hybrid DFT (HSE06) run on NaSbS2 [Pc] finished: net moment = 0.00 μB per atom
r2SCAN+rVV10 run on B2CNb2 [R-3m] finished: net moment = 0.00 μB per atom